{"compound": "4H-SiC", "space_group": "P63mc", "system": "Pb on Si's site, 4H polytype, hexagonal (h) Si site, neutral", "method": "HSE06 (partly with r²SCAN force constants) + T-matrix", "remark": "not checked against measurements; from a small supercell, whose images affect the defect strongly", "ν_res for phonon scattering [THz]": 3.4}